compound & case & theory & result \\
\hline
isolated system of one neutral potassium atom and one neutral cobalt atom & lowest electronic state found & scalar-relativistic r2SCAN & energy of the next electron configuration found above the lowest (1.6 Å apart) 0.46 eV; energy of the next electron configuration found above the lowest (1.8 Å apart) 0.90 eV; energy of the next electron configuration found above the lowest (2 Å apart) 0.47 eV; energy of the next electron configuration found above the lowest (2.2 Å apart) 0.25 eV; energy of the next electron configuration found above the lowest (2.4 Å apart) 0.15 eV \\
isolated system of one neutral potassium atom and one neutral rhodium atom & lowest electronic state found & scalar-relativistic r2SCAN & energy of the next electron configuration found above the lowest (2.2 Å apart) 0.22 eV \\
isolated system of one neutral beryllium atom and one neutral tungsten atom & lowest electronic state found & scalar-relativistic r2SCAN & energy of the next electron configuration found above the lowest (1.8 Å apart) 0.15 eV; energy of the next electron configuration found above the lowest (2 Å apart) 0.72 eV \\
isolated system of one neutral chlorine atom and one neutral tungsten atom & lowest electronic state found & scalar-relativistic r2SCAN & energy of the next electron configuration found above the lowest (0.4 Å apart) 0.17 eV; energy of the next electron configuration found above the lowest (0.45 Å apart) 0.41 eV; energy of the next electron configuration found above the lowest (0.5 Å apart) 0.16 eV; energy of the next electron configuration found above the lowest (0.6 Å apart) 0.60 eV; energy of the next electron configuration found above the lowest (0.7 Å apart) 0.90 eV; energy of the next electron configuration found above the lowest (0.8 Å apart) 0.30 eV \\
an isolated pair of neutral He and Cs atoms & lowest electronic state found & scalar-relativistic r2SCAN & energy of the next electron configuration found above the lowest (0.1 Å apart) 0.04 eV; energy of the next electron configuration found above the lowest (0.125 Å apart) 0.23 eV; energy of the next electron configuration found above the lowest (0.6 Å apart) 1 eV \\
isolated system of one neutral tellurium atom and one neutral lanthanum atom & lowest electronic state found & scalar-relativistic r2SCAN & energy of the next electron configuration found above the lowest (0.35 Å apart) 0.27 eV; energy of the next electron configuration found above the lowest (0.5 Å apart) 0.60 eV; energy of the next electron configuration found above the lowest (0.8 Å apart) 0.64 eV; energy of the next electron configuration found above the lowest (0.9 Å apart) 0.18 eV; energy of the next electron configuration found above the lowest (1 Å apart) 0.91 eV; energy of the next electron configuration found above the lowest (1.1 Å apart) 0.16 eV \\
isolated system of one neutral zinc atom and one neutral niobium atom & lowest electronic state found & scalar-relativistic r2SCAN & energy of the next electron configuration found above the lowest (0.8 Å apart) 0.17 eV; energy of the next electron configuration found above the lowest (0.9 Å apart) 0.12 eV; energy of the next electron configuration found above the lowest (1 Å apart) 0.08 eV; energy of the next electron configuration found above the lowest (1.1 Å apart) 0.21 eV; energy of the next electron configuration found above the lowest (1.2 Å apart) 0.20 eV; energy of the next electron configuration found above the lowest (1.3 Å apart) 0.11 eV \\
an isolated pair of neutral Tc and Ba atoms & lowest electronic state found & scalar-relativistic r2SCAN & energy of the next electron configuration found above the lowest (1.5 Å apart) 0.82 eV; energy of the next electron configuration found above the lowest (2 Å apart) 0.22 eV; energy of the next electron configuration found above the lowest (2.2 Å apart) 0.52 eV \\